Computed values

With rev-vdW-DF2 with HSE06 band edges, we obtain for interstitial Na in 1T-HfS2 in P-3m1 (with the pure elements as reservoirs) (remark: a lower state may be missing; not checked against measurements) a formation energy with Fermi level in mid gap of -1.76 eV and a most stable charge with Fermi level in mid gap of 1 e.
With r²SCAN+rVV10 on rescaled rev-vdW-DF2 geometries, we obtain for the CoAl(110) slab with one Zn atom substituted at the Co site 2.1 Å below its Al/Co-terminated surface (remark: the same calculation in rev-vdW-DF2 missed its lab check on pure metals; the slab may have a lower magnetic state) a substitution energy (Zn taken from solid Zn, Co returned to ferromagnetic solid Co) of 1.00 eV and a segregation energy (from the like site 4.1 Å deep, negative if this site is favored) of -0.68 eV.
With transition-state theory on r²SCAN+rVV10, we obtain for bis(diethylamino)silane adsorbed on a full inhibitor layer of (dimethylamino)trimethylsilane (bound by SiMe3(NMe2) → SiC5H14N* + ½ H2; 1.9 per nm²), less one molecule per cell, on bare ruthenium(0001) (1.57 nm² periodic slab, gas held at 10 Pa) (remark: not checked against measurements; the inhibitors move aside, over an unknown barrier; with estimated vibrations) a log10 of the equilibrium fractional coverage by the intact molecule, ignoring reactions (250 °C) of 0.0.
With r²SCAN with a full core hole, we obtain for a random O atom in glassy In2O3 (pristine) (remark: such values missed their lab check; a learned potential made the glass) an onset of the O K-edge absorption (where the cross-section reaches 0.25 Mb, with 1 eV broadening, calibrated to ZnO's measured peak, mean over 32 sites) of 531.51 eV, an onset of the O K-edge absorption (where the cross-section reaches 0.25 Mb, with 1 eV broadening, calibrated to ZnO's measured peak, lowest of 32 sites) of 531.03 eV, an onset of the O K-edge absorption (where the cross-section reaches 0.25 Mb, with 1 eV broadening, calibrated to ZnO's measured peak, highest of 32 sites) of 531.97 eV, a scatter (1σ) of the onset of the O K-edge absorption (over 32 sites) of 0.27 eV, an onset of the O K-edge absorption (where the cross-section reaches 0.25 Mb, with 1 eV broadening, calibrated to ZnO's measured peak, mean over the 13 sites where it's bonded to 3 In) of 531.28 eV and an onset of the O K-edge absorption (where the cross-section reaches 0.25 Mb, with 1 eV broadening, calibrated to ZnO's measured peak, mean over the 19 sites where it's bonded to 4 In) of 531.67 eV.
With PBEsol with a finer k-mesh on r²SCAN+rVV10 geometries, we obtain for an orthorhombic (Pca2_1) Hf0.5Zr0.5O2(001) ferroelectric capacitor with W(110) electrodes at zero bias (8 cation planes thick, ordered alloy, bcc W strained to fit the film, abrupt single-domain model, polarization counted from cubic fluorite, with 1/2 O removed and 1/2 F added for each outermost cation at its top interface, polarized toward the top interface) (remark: the same calculation in HSE06 missed its lab check) an electron barrier (interface that the polarization points away from) of 1.40 eV, an electron barrier (interface that the polarization points toward) of 1.47 eV, a hole barrier (interface that the polarization points away from) of 2.65 eV and a hole barrier (interface that the polarization points toward) of 2.58 eV.
Calculations on the reaction SiMe2(NMe2)2 → SiMe2(NMe2)* + NMe2* (SiMe2(NMe2)2 = bis(dimethylamino)dimethylsilane) on hydroxylated m-ZrO2(-111) with 4.5 bridging OH/nm² (1.33 nm² supercell) with ωB97M-V//r²SCAN+rVV10 (remark: not checked against measurements) yield a reaction energy (from the separated reactants to the adsorbed products, with the surface annealed) of -1.32 eV.
With PBE0-D3(BJ)//ωB97X-D3(BJ), we obtain for the gas-phase dissociative ionization e⁻ + RhCp(NMe3) → RhCp⁺ + NMe3 + 2 e⁻ (remark: not checked against measurements) a thermochemical threshold energy at 0 K of 7.67 eV.
Calculations on Ir dissolved interstitially in low-k organosilicate glass (SiCOH) with two CH3 groups for every three Si (q = +1 e, averaged over the simulation cells) with DD-PBE0 on r²SCAN geometries (remark: not checked against measurements; the glass is a bond-switching model; a saddle is unconfirmed; a lower path may be missing) yield a barrier to migrate 10 Å from its lowest site of 3.03 eV.
Calculations on a Ga atom (bonded to 4 O at 1.83 to 1.90 Å; 5.6 Å into the amorphous InGa3Zn2O8 from the interface) in a stack of amorphous Al2O3 on amorphous InGa3Zn2O8 with PBEsol ΔSCF on HSE06 geometries (remark: atoms' shifts narrowly missed their lab check; one small model of the interface) yield a core-level Ga 2p binding-energy shift (relative to the mean line inside the amorphous InGa3Zn2O8) of 0.20 eV, an initial-state part of the Ga 2p shift (relative to the mean line inside the amorphous InGa3Zn2O8) of 0.22 eV and a final-state (screening) part of the Ga 2p shift (relative to the mean line inside the amorphous InGa3Zn2O8) of -0.02 eV.
With HSE06+rVV10 on r²SCAN+rVV10 geometries, we obtain for one Li atom on free-standing pristine monolayer GaSe (remark: the same calculation in r2SCAN+rVV10 missed its lab check; may not be converged) a binding energy (at its deepest site, against the free atom, positive if bound) of 0.92 eV and an energy relative to the free atom (at the transition state for passing through) of -0.01 eV.
With r2SCAN, we obtain for the complex formed by a tin dopant on a gallium site and a hydrogen interstitial in wurtzite gallium(III) nitride in P6_3mc, No. 186 (charge 0, Cs symmetry, local vibrational mode: the 2nd highest of 3) a share of the mode's kinetic energy (on the defect's H) of 0.94 and an angle of the motion from the c axis (for the defect's H) of 89 degrees.
Calculations on In2O3 (Ia-3) with F on 4.17% of the O sites (1.9×10²¹ cm⁻³) (periodic array of neutral dopants, at the undoped r2SCAN lattice, no spin-orbit coupling) with HSE06 on r²SCAN geometries (remark: not checked against measurements) yield a Fermi level above the conduction band edge of 1.759 eV.
Calculations on a Br atom (bonded to Si of the surface) of reacted SiBr4 (split into Br3Si (on Ni and Si) and Br (on Si)) on pristine NiSi(010) in the Pnma setting with b as the smallest lattice parameter (adsorbed at a surface density of 0.89 × 10¹⁴ per cm²) with PBEsol ΔSCF on r²SCAN+rVV10 geometries (remark: its lab check passed, but had no case like this; the thin slab distorts; the surface is metastable, as it has a lower form; other products may be lower) yield a core-level Br 3d5/2 binding energy (from the Fermi level, calibrated to one measured line) of 68.85 eV.
With r²SCAN+SOC + Boltzmann transport, we obtain for LuOs2 in P63/mmc (remark: the same calculation in r2SCAN missed its lab check; the mean free path is too short for Boltzmann transport to be reliable) a phonon-limited resistivity at 295 K (along a) of 160 μΩ cm, a phonon-limited resistivity at 295 K (along c) of 70.5 μΩ cm and a phonon-limited resistivity at 295 K (averaged over directions) of 112 μΩ cm.
With binary-encounter-Bethe (BEB) theory on Hartree-Fock orbitals with an ωB97M-V threshold, we obtain for gaseous SiH3OO (name: silylperoxyl radical) a peak total electron-impact ionization cross section of 6.32 Å².
With DD-PBE0, we obtain for the O2 interstitial in amorphous Ga-Zn oxide with a cation ratio of Ga:Zn = 1:5 (adjacent to a void, where the charge 0 state is a triplet O2 molecule with one O bound to Zn (2.46 Å) and one bound to no metal) (remark: a learned potential made the glass; not checked against measurements, and a related check on crystals missed; one site in one model; includes a lasting rearrangement of the glass) a transition level below conduction band (0/-2) of 1.17 eV, a transition level below conduction band (0/-1) of 1.47 eV and a transition level below conduction band (-1/-2) of 0.88 eV.
With PBE0-D3(BJ)//ωB97X-D3(BJ), we obtain for the gas-phase dissociation CF3C≡CF → CF3 + C2F (parent molecule: tetrafluoropropyne) (remark: not checked against measurements) a bond dissociation energy at 0 K of 5.28 eV.
With r2SCAN, we obtain for the Σ33(714)[11-2] symmetric tilt GB in bcc Ta (remark: may depend on the cell's size) a radius of the largest interstitial hole, to the nearest nucleus of 2.03 Å.
Calculations on a Zn atom (bonded to 5 O; 2.24 Å from the defect) at an O vacancy (charge +2; the missing O was bonded to 2 In and 1 Zn; nearest metals Zn at 2.2 Å, In at 2.3 Å, In at 2.7 Å, Zn at 3.2 Å and In at 3.3 Å) in In-Ga-Zn oxide (amorphous, 5:1:3 metal atomic ratio) with r2SCAN (remark: not checked against measurements; a learned potential made the glass; without the cell's charged background, about 0.2 eV higher per unit of positive charge; with the core hole its sign may differ) yield an initial-state Zn 1s binding-energy shift (relative to its element's mean in the defect-free film) of 0.36 eV and an initial-state Zn 1s binding-energy shift (relative to the same atom without the defect) of 0.55 eV.
Calculations on the reaction CHNH2* → NH2* + CH* on Si-terminated tetragonal MoSi2(112) with harmonic transition-state theory on RPBE//rev-vdW-DF2 (remark: the surface itself rearranges) yield a log10 of the forward rate constant in s⁻¹ (200 °C) of 4.7, a log10 of the forward rate constant in s⁻¹ (300 °C) of 6.1, a log10 of the forward rate constant in s⁻¹ (400 °C) of 7.1 and a log10 of the backward rate constant in s⁻¹ (300 °C, per site at unit coverages) of -7.5.
Calculations on Mo_2/TaC(100) (clean surface) (most stable isomer lying flat on the surface) with r²SCAN+rVV10 yield a shortest Mo-Mo distance within the cluster of 2.23 Å, a shortest distance to a surface C atom of 1.99 Å, a net Bader charge on the cluster of 0.25 e, a net Hirshfeld spin moment on the cluster of 0.2 μB and an adhesion energy against the free cluster frozen in this shape (positive if bound) of 5.51 eV.
Calculations on a vacancy of Si next to interstitial H in α-quartz SiO2 in P3221 (charge +1, spin 1, about C1 symmetry, nucleus: Si with 4 O at 1.61 to 1.70 Å, 3.7 Å from the atom with the most spin) with r²SCAN on HSE06 geometries (remark: the isotropic part lacks core polarization) yield an isotropic ²⁹Si hyperfine coupling a of -0.22 MHz and an axial ²⁹Si hyperfine coupling b (A∥ = a + 2b) of -0.27 MHz.
With r²SCAN with semicore states, we obtain for an O atom (bonded to 2 In and 2 Ga at 1.91 to 2.43 Å) in In-Ga-Zn oxide (amorphous, 3:1:2 metal atomic ratio) (defect-free, melt-quenched sample 7) (remark: such values missed their lab check; a learned potential made the glass) a quadrupole coupling C_Q of ¹⁷O of 4.68 MHz.
With r2SCAN, we obtain for a cobalt interstitial in sapphire (aluminum oxide) (net magnetization 0 μB (q = +3), 1 μB (q = +2), metastable geometry for q = +2) (remark: such values missed their lab check) an emission width at 0 K (electron capture at charge +3) of 0.80 eV.